Calculated properties

compound	space group	case	functional	result	expt.
C49 titanium disilicide	-	(131)-oriented surface, slab: large	BEEF-vdW, on RPBE's structures	BEEF-vdW chlorine adsorption energy E_ads -1.54 eV; E_ads of OH (BEEF-vdW) -1.01 eV; ΔΔE_ads(Cl − OH) from DFT with BEEF-vdW -0.53 eV	-
rhombohedral Na2NiO6Te	No. 148	-	r²SCAN+rVV10	computed band gap 1.72 eV	-
rhombohedral tantalum diselenide	No. 166	-	r²SCAN+D4	magnetic moment per atom 0.00 Bohr magnetons per atom	-
trigonal Sr2(SO4)2·H2O	No. 152	-	a learned potential, on slabs that it relaxed and DFT didn't	Wulff-averaged surface energy from slabs optimized by a machine learning interatomic potential without DFT relaxation 0.47 J/m2; Wulff area fraction of the main facet family from slabs relaxed with a machine-learning potential but not with DFT 72 %; equilibrium morphology flatness from MLFF-optimised slabs without DFT re-optimisation 1; equilibrium morphology elongation (slabs optimised with an ML potential, not with DFT) 1.81; Wulff shape sphericity (MLIP-relaxed slabs, no DFT relaxation) 0.86	-
Bi2MoO6	Aea2	-	hybrid DFT (HSE06)	computed smallest direct gap 3.51 eV; D_calc 7.85 g cm⁻³; energy relative to competing phases -4 meV/atom	Bi2MoO6 (γ, koechlinite, Pca21): density = 8.26 g/cm³ (pycnometry)
Hf2Pt2SnGe	P-4m2	(101) surface	r²SCAN+rVV10	γ_surf 2.01 J/m2	-
ThMo6Se3S5	R3	-	hybrid DFT (HSE06)	computed smallest direct gap 1.55 eV	-
monoclinic Li6Mo2Se4Te3	No. 5	-	r²SCAN+rVV10	computed smallest direct gap 0.91 eV	-
orthorhombic Fe2O5Y	No. 59	-	r²SCAN+U	E_form -2.19 eV per atom	-
tetragonal AgMg2RhSb2	No. 115	(001)-oriented surface	RPBE	DFT (RPBE) adsorption energy for H* 0.16 eV	-
rhombohedral AlO6Y3	No. 148	-	DFT (r2SCAN)	magnetic moment per atom 0.00 Bohr magnetons per atom	-
orthorhombic BiRh4Sn	No. 31	-	r²SCAN+rVV10	magnetic moment per atom 0.00 Bohr magnetons per atom	-